DFT results

InGaZnO4 in a low-density amorphous state at 4.75 g/cm³, O atom (bonded to 2 Ga and 1 Zn; 3.14 Å from the defect) at an O vacancy (charge 0; the missing O was bonded to 1 In, 1 Ga and 1 Zn; nearest metals In at 1.5 Å, Zn at 1.7 Å, Ga at 2.7 Å, Zn at 2.9 Å and Zn at 3.5 Å)
functional: HSE06 on r2SCAN geometries
remark: such values missed their lab check; a learned potential made the glass; includes a lasting rearrangement of the glass
quadrupole coupling C_Q of ¹⁷O: 4.80 MHz

SiTa2V3 in P63/mmc, No. 194, r2SCAN structure
functional: r2SCAN + Boltzmann transport with a constant mean free path
remark: this method missed its lab check
apparent carrier density from the size of the mean Hall coefficient at 295 K: 5.54 ×10²² cm⁻³
Hall mobility at 295 K per nm of mean free path: 0.918 cm²/(V s)

gas-phase dissociative ionization e⁻ + CH2(SiMe3)2 → (CH3)3SiCHSi(CH3)3 + H⁺ + 2 e⁻, parent molecule: bis(trimethylsilyl)methane
functional: ωB97M-V//ωB97X-D3(BJ)
remark: not checked against measurements
thermochemical threshold energy at 0 K: 17.65 eV

normal Al-O bond near the interface of a-HfO2 on a-Al2O3, 0.3 Å into the amorphous Al2O3 from interface 2, total charge 0, reaction: among the atoms of Al-O + H2, a step that breaks H-H and forms Hf-H, Hf-H and O-H
functional: r²SCAN
remark: one path at one site in one model; a more direct path may be much lower; not checked against measurements
forward barrier: 1.44 eV
reverse barrier: 0.47 eV

wurtzite gallium nitride in P63mc, No. 186, point defect N_Ga, in its lowest form at each charge
functional: HSE06
remark: a charge isn't stable at this strain; not checked against measurements
transition level above the valence band top at +2% biaxial strain in the (001) plane (+2/+1): 1.878 eV

C in Fd-3m, B on C's site next to interstitial H, charge 0, C1 but nearly Cs symmetry
functional: RPBE at r2SCAN's lattice
bond length H-C (at the defect): 1.166 Å
bond length B-H (at the defect): 1.195 Å

C2O4 dianion in water, singlet; ligand, in any protonation state: oxalate
functional: ωB97M-V/SMD//B3LYP-D4 with 12 explicit outer waters
mean total intrinsic atomic orbital charge on the outer waters: -0.57 e

PBr3⁻ + O dissociation channel of electron attachment to an isolated POBr3 molecule
functional: CCSD(T)//ωB97X-D3(BJ)
remark: not checked against measurements
thermochemical threshold energy at 0 K: 3.41 eV